{"compound": "CaLa3Mn2TiNbO12", "space_group": "P1", "method": "r2SCAN+U", "total magnetic moment per atom [Bohr magnetons per atom]": 0.0}
{"compound": "RbNdTc2O6", "space_group": "R3", "method": "r²SCAN", "D_calc [g/cm³]": 6.94}